Formula & Symmetry & Theory & Remark & Result \\
\hline
Ca$_2$ZnSbAs & P2$_1$/m & r2SCAN+rVV10 & - & elastic constant (C11) 56.2 GPa; elastic constant (C12) 25.6 GPa; elastic constant (C13) 19.6 GPa; elastic constant (C22) 112 GPa; elastic constant (C23) 23.7 GPa; elastic constant (C33) 54.8 GPa \\
AgScSnS$_3$ & Cmcm & r2SCAN meta-GGA & - & elastic constant (C44) 13.9 GPa; elastic constant (C55) 25.3 GPa; elastic constant (C66) 23.3 GPa \\
Ti3Ta3Pt2 & Pmm2 & r2SCAN meta-GGA & - & elastic constant (C11) 386 GPa; elastic constant (C12) 109 GPa; elastic constant (C13) 106 GPa; elastic constant (C22) 422 GPa; elastic constant (C23) 113 GPa; elastic constant (C33) 403 GPa \\
C$_{24}$H$_{30}$Ho$_2$O$_{18}$P$_6$ & P-1 & r2SCAN+rVV10 & - & elastic constant (C44) 13.7 GPa; elastic constant (C55) 8.8 GPa; elastic constant (C66) 8.2 GPa; elastic constant (C14) -0.3 GPa; elastic constant (C15) 4.1 GPa; elastic constant (C16) -1.2 GPa \\
SrIr$_3$Sn$_2$ & P6/mmm & r2SCAN meta-GGA & - & elastic constant (C11) 219 GPa; elastic constant (C12) 67.2 GPa; elastic constant (C13) 115 GPa; elastic constant (C33) 330 GPa; elastic constant (C44) 80.8 GPa \\
α-BaTi(PO$_4$)$_2$ & - & r2SCAN meta-GGA & - & elastic constant (C11) 95.3 GPa; elastic constant (C12) 55.7 GPa; elastic constant (C13) 27.8 GPa; elastic constant (C22) 218 GPa; elastic constant (C23) 54.3 GPa; elastic constant (C33) 121 GPa \\
CuScSnS4 & Imma & r2SCAN meta-GGA & - & elastic constant (C11) 129 GPa; elastic constant (C12) 41.0 GPa; elastic constant (C13) 58.7 GPa; elastic constant (C22) 145 GPa; elastic constant (C23) 65.6 GPa; elastic constant (C33) 114 GPa \\
SrNi$_2$TeO$_6$ & R3 & r2SCAN+U & - & elastic constant (C15) -13.6 GPa \\
ordered La$_2$AsSe$_{0.75}$S$_{0.25}$ & R-3m & r2SCAN+rVV10 & - & elastic constant (C11) 130 GPa; elastic constant (C12) 39.9 GPa; elastic constant (C13) 56.1 GPa; elastic constant (C33) 108 GPa; elastic constant (C44) 61.0 GPa; elastic constant (C14) -23.7 GPa \\
PtAu$_6$In & Amm2 & r2SCAN meta-GGA & - & elastic constant (C11) 191 GPa; elastic constant (C12) 127 GPa; elastic constant (C13) 126 GPa; elastic constant (C22) 175 GPa; elastic constant (C23) 152 GPa; elastic constant (C33) 206 GPa \\
CrCoAl$_{12}$ & Amm2 & r2SCAN meta-GGA & - & elastic constant (C11) 178 GPa; elastic constant (C12) 55.9 GPa; elastic constant (C13) 76.3 GPa; elastic constant (C22) 249 GPa; elastic constant (C23) 35.7 GPa; elastic constant (C33) 208 GPa \\
Na2UO4 & Pbam & r2SCAN meta-GGA & - & elastic constant (C44) 47.6 GPa; elastic constant (C55) 21.5 GPa; elastic constant (C66) 30.0 GPa \\
NaNbS$_2$ & P6$_3$/mmc & r2SCAN meta-GGA & - & elastic constant (C11) 176 GPa; elastic constant (C12) 54.1 GPa; elastic constant (C13) 37.1 GPa; elastic constant (C33) 148 GPa; elastic constant (C44) 45.9 GPa \\
ZrNb$_3$O$_6$ & R-3 & r2SCAN meta-GGA & - & elastic constant (C15) -15.8 GPa \\
CaNiMoO(PO$_4$)$_2$ & Pnma & r2SCAN+U & - & elastic constant (C11) 172 GPa; elastic constant (C12) 68.1 GPa; elastic constant (C13) 55.5 GPa; elastic constant (C22) 277 GPa; elastic constant (C23) 29.6 GPa; elastic constant (C33) 84.4 GPa \\
Ni$_2$NdB$_2$C & I4/mmm & r2SCAN meta-GGA & - & elastic constant (C11) 300 GPa; elastic constant (C12) 122 GPa; elastic constant (C13) 140 GPa; elastic constant (C33) 253 GPa; elastic constant (C44) 65.1 GPa; elastic constant (C66) 125 GPa \\
FeRh4Zn2Sn & P4/mmm & r2SCAN meta-GGA & - & elastic constant (C11) 334 GPa; elastic constant (C12) 113 GPa; elastic constant (C13) 154 GPa; elastic constant (C33) 298 GPa; elastic constant (C44) 112 GPa; elastic constant (C66) 67.5 GPa \\
Ba$_3$SrPa$_2$O$_9$ & C2 & r2SCAN meta-GGA & - & elastic constant (C44) 47.7 GPa; elastic constant (C55) 44.0 GPa; elastic constant (C66) 40.5 GPa; elastic constant (C15) -6.4 GPa; elastic constant (C25) -4.4 GPa; elastic constant (C35) -6.1 GPa \\
Ni$_3$Sn$_4$ & C2/m & r2SCAN meta-GGA & - & elastic constant (C44) 68.3 GPa; elastic constant (C55) 57.0 GPa; elastic constant (C66) 50.7 GPa; elastic constant (C15) -26.1 GPa; elastic constant (C25) 6.7 GPa; elastic constant (C35) -9.1 GPa \\
V2RhC & R-3m & r2SCAN meta-GGA & - & elastic constant (C11) 458 GPa; elastic constant (C12) 153 GPa; elastic constant (C13) 150 GPa; elastic constant (C33) 486 GPa; elastic constant (C44) 81.8 GPa; elastic constant (C14) 42.4 GPa \\
Ca$_2$MnVO$_6$ & P2$_1$/m & r2SCAN+U & - & elastic constant (C44) 110 GPa; elastic constant (C55) 67.5 GPa; elastic constant (C66) 105 GPa; elastic constant (C15) 26.8 GPa; elastic constant (C25) 7.7 GPa; elastic constant (C35) 20.5 GPa \\
ScPtZn$_{11}$ & C2/m & r2SCAN meta-GGA & - & elastic constant (C46) 2.1 GPa \\
IrPdAl2 & P4/mmm & r2SCAN meta-GGA & elastically unstable & elastic constant (C11) 352 GPa; elastic constant (C12) 118 GPa; elastic constant (C13) 145 GPa; elastic constant (C33) 362 GPa; elastic constant (C44) 107 GPa; elastic constant (C66) -22.2 GPa \\
La$_4$Bi$_2$N$_2$Se & C2/m & r2SCAN+rVV10 & - & elastic constant (C44) 39.1 GPa; elastic constant (C55) 10.8 GPa; elastic constant (C66) 33.3 GPa; elastic constant (C15) 12.8 GPa; elastic constant (C25) 5.6 GPa; elastic constant (C35) 5.2 GPa \\